Computed values

## anatase TiO₂ (I4₁/amd), Mg–H complex (Mg_Ti–Hᵢ), charge 0, spin 1/2, about Cs symmetry, nucleus: Ti with 6 O at 1.84 to 2.06 Å, 2.06 Å from the atom with the most spin, the lower in isotropic coupling's size of 2 such
HSE06 results
remark: this charge is never the stable one
⁴⁷Ti isotropic hyperfine coupling constant: 3.35 MHz
⁴⁷Ti anisotropic hyperfine coupling b (A∥ = a + 2b): -0.19 MHz
⁴⁷Ti quadrupolar coupling constant: 17.1 MHz
EFG asymmetry parameter η: 0.47
local spin population from Voronoi analysis: -0.022 electrons
s contribution to the site's PAW-sphere spin magnetisation: -0.001 electrons